Simulation summary

MoWTe4, isolated sheet; RPBE; electron affinity (EA): 3.69 eV
MoO3, isolated sheet; DFT-HSE06; electron affinity (EA): 6.67 eV
BiAs5Se2Te7, isolated sheet; LAK; electron affinity (EA): 4.38 eV
GaIn5Te2Se4, isolated sheet, in-plane strain: -3%, biaxial; LAK (remark: doubtful); electron affinity (EA): 3.64 eV